Computed values

amorphous HfO2 with 6.7 OH per nm², reaction O-H* + Ti(OiPr)4 → O-Ti(OiPr)3* + iPrOH (first ligand exchange), 1.19 nm² cell by r²SCAN+rVV10 (remark: one patch of a glass that a learned potential made) => d_Ti-O (new bond, final state) 2.07 Å